Crystal, Method, Remark, Formation energy per atom [eV per atom]
amorphous As₀.₄₅Te₀.₄₂Ga₀.₁₃, r2SCAN+D3, a learned potential made the glass, 0.00106
amorphous S₀.₆₂As₀.₂₇Ge₀.₀₆Ga₀.₀₅, r2SCAN+D3, a learned potential made the glass, -0.183